First-principles data

crystal & system & theory & remark & alloy formation energy referenced to the corresponding ScCl3 and FeCl3 sheets [meV atom⁻¹] \\
\hline
FeScCl6 & two-dimensional (2D) nanosheet & PBE & doubtful: the cell and its end members may not have kept one structure & 7.377 \\